Calculated properties

- Cl₆CuPb₂Rb (space group No. 123): HSE06 theoretical VBM–CBM gap 2.65 eV
- Ba₂O₆PbZr (space group No. 87): r2SCAN average high-frequency dielectric constant 4.796, isotropically averaged refractive index n(λ → ∞) 2.190, double refraction (n_e − n_o) 0.022
- ordered Cd₀.₅Zn₀.₅O (space group No. 65): HSE06 theoretical E_g^dir 1.566 eV
- LaO₄PbSc (space group No. 107), +3% strain applied along the [001] axis: PBEsol a-axis length 3.867 Å, c-axis lattice parameter 13.69 Å, density 7.380 g/cc, average nearest-neighbor distance 2.130 Å, d_min(Pb–first shell) 2.146 Å, distance from Pb to its farthest first-shell neighbor 2.146 Å
- MgZnO2 (space group R3m), +1.2% biaxial strain in the (0001) plane: revPBE+D3 theoretical VBM–CBM gap 1.82 eV [lab value: Mg0.5Zn0.5O (alloy): band gap 4.5 eV (film)]
- ordered Sn₀.₂₅Ge₀.₇₅Se (space group No. 6): rev-vdW-DF2 a-axis length 4.422 Å, b lattice parameter 3.959 Å, c-axis lattice parameter 11.16 Å, density 5.547 g/cc, average nearest-neighbor distance 2.617 Å, β angle of the conventional unit cell 90.39 °
- Fe₂LaO₆Ru (space group No. 146): r2SCAN magnetic moment 0.10 Bohr magnetons per atom
- BaGePt (space group No. 187), using the BaPtSb cell parameters: TPSS DOS near E_F (about ±0.2 eV) 0.920 states/eV per atom
- Al₃Ir (space group No. 187): PBEsol ΔE_f -0.29 eV/atom
- B2 AlPd (space group No. 221), -0.8% strain applied along the [110] axis: PET-OMAD-S (machine-learned potential) lowest ω_opt(Γ) (< 0 if imaginary) 232.8 cm^-1
- alpha-HgI₂: r2SCAN+D3(BJ) direction-averaged hole mass m_h (harmonic mean) 0.507 m_e, G_H 5.40 GPa, Hill Young's modulus E_H 14.32 GPa, elastic constant C11 31.19 GPa, elastic constant C12 4.50 GPa [lab value: shear modulus 5.85 GPa (tetragonal, 293 K, Hill average from single-crystal constants, ultrasonic pulse); HgI2 (phase not stated): hole mass 1.55 m_e (along c, polaron mass, at 5 K or lower, cyclotron resonance)]
- PdSi₂Ti (space group No. 26), +1% (100) biaxial strain, out-of-plane dimension fixed: RPBE DOS near E_F (about ±0.2 eV) 0.427 states/eV per atom
- As₂CaGa₂ (space group No. 166), ε = +2% along [112̄0], all other strain components zero: PET-OMAD-S (machine-learned potential) (remark: without LO-TO splitting) highest Γ-point phonon frequency 267 cm^-1
- SbSn₂ (space group No. 3): r2SCAN (remark: doubtful) DOS near E_F (about ±0.4 eV) 0.459 states/eV per atom
- TiNi15Al4 (space group P4/mmm): LAK volume 11.5 Å3/atom
- GaO₃Sc (space group No. 8): PBEsol (remark: doubtful: it includes the strain energy of another functional's geometry) ΔE_f -2.67 eV/atom